Simulation summary

Al$_3$CaLa$_2$Pd$_4$ [P$\bar{4}$m2]
functional: DFT (r2SCAN)
absorption cross section per particle volume (C$_{abs}$/V) for a small sphere immersed in water, 400 to 700 nm: 28 μm²/μm³
absorption cross section per particle volume (C$_{abs}$/V) for a small sphere immersed in water, 700 to 1350 nm: 6.0 μm²/μm³

At$_2$InTl [R$\bar{3}$m]
functional: r2SCAN+rVV10 shifted to the HSE06 gap
RI (long-wavelength limit): 2.82
optical permittivity ε$_{opt}$: 7.98
index of refraction n for 589 nm light: 3.38
double refraction at long wavelengths: 0.003
birefringence at 589 nm: 0.005
direct absorption onset at α = 1 μm⁻¹: 1.56 eV